Simulation summary

[spin-polarised G0W0@HSE06] MnHgCu3SbO6 (space group P1): height of the lowest empty d state above the conduction band bottom from one-shot GW on top of HSE06 = 4.73 eV
[spin-polarised G0W0@HSE06] VSb2O6 (space group P-31m), start: HSE06: height of the lowest empty d state above the conduction band bottom from one-shot GW on top of HSE06 = 3.85 eV
[spin-polarised G0W0@HSE06] CuSnO3 (space group P-1), start: HSE06: height of the lowest empty d state above the conduction band bottom from one-shot GW on top of HSE06 = 0.61 eV
[spin-polarised G0W0@HSE06] Ge2V3S6 (space group R-3), start: HSE06: height of the lowest empty d state above the conduction band bottom from one-shot GW on top of HSE06 = 0.96 eV
[spin-polarised G0W0@HSE06] MgMo2O5 (space group Cmcm): height of the lowest empty d state above the conduction band bottom from one-shot GW on top of HSE06 = 0.00 eV
[spin-polarised G0W0@HSE06] CuLiO2 (space group R-3m): height of the lowest empty d state above the conduction band bottom from one-shot GW on top of HSE06 = 0.00 eV
[spin-polarised G0W0@HSE06] VIn2MgLi2O6 (space group C2/m), start: HSE06: height of the lowest empty d state above the conduction band bottom from one-shot GW on top of HSE06 = 3.79 eV
[spin-polarised G0W0@HSE06] NiSbO3 (space group R-3), start: HSE06: height of the lowest empty d state above the conduction band bottom from one-shot GW on top of HSE06 = 2.33 eV
[spin-polarised G0W0@HSE06] iron(II,III) oxide (space group Imma): height of the lowest empty d state above the conduction band bottom from one-shot GW on top of HSE06 = 0.00 eV